Calculated properties

Q: What does revPBE give for ordered ScGa0.5Al0.5S3 in Cm?
A: The effective mass of electrons is 0.60 m_0.

Task: estimate the DFT-r2SCAN result for neutral C at an interstitial site (C(i)) in CsGa4H4Sr in P2/m (40-atom host supercell).
Answer: density of states within about 0.4 eV of the Fermi energy 0.120 states/eV per atom